crystal & space group & case & functional & result \\
\hline
Lu3AlC3 & Pnma, #62 & - & HSE & computed band gap 0.47 eV \\
Sb16HF47 & Cm & no spin & optB86b-vdW & E_f -2.34 eV/atom \\